{"compound": "carbon", "space_group": "#69", "system": "ultrathin sheet, 4-layer-thick film", "method": "LDA", "remark": "doubtful: it includes the strain energy of another functional's geometry", "cleavage energy [J/m²]": 0.13}
{"compound": "zirconium ditelluride", "space_group": "#164", "system": "ultrathin sheet, 5-layer-thick film", "method": "LDA", "cleavage energy [J/m²]": 0.39}
{"compound": "1T-tantalum disulfide", "system": "ultrathin sheet, 3-layer-thick film", "method": "r²SCAN+D3(BJ)", "cleavage energy [J/m²]": 0.48}
{"compound": "SnSSe", "space_group": "#12", "system": "ultrathin sheet, 2-layer-thick film", "method": "PBE+D3(BJ)", "cleavage energy [J/m²]": 0.34}
{"compound": "SnZrS2Se2", "space_group": "#6", "system": "ultrathin sheet, 2-layer-thick film", "method": "PBE+D3(BJ)", "cleavage energy [J/m²]": 0.37}
{"compound": "WNbTe4", "space_group": "#8", "system": "ultrathin sheet, 1L", "method": "PBE+D3(BJ)", "cleavage energy [J/m²]": 0.69}
{"compound": "MoSSe", "space_group": "#164", "system": "ultrathin sheet, 4-layer-thick film", "method": "PBE+D3(BJ)", "cleavage energy [J/m²]": 0.59}
{"compound": "Ti2N2ClBr", "space_group": "#160", "system": "ultrathin sheet, 2-layer-thick film", "method": "PET-OMat-S+D3(BJ) (machine-learned potential)", "cleavage energy [J/m²]": 0.36}